Simulation summary

According to SCAN, Ga2Al2AsP3 [Pm] (remark: doubtful: it includes the strain energy of another functional's geometry) has a GaAlAs2–GaAlP2 mixing energy (Pmn21 endmembers as reference) of -0.147 meV per atom.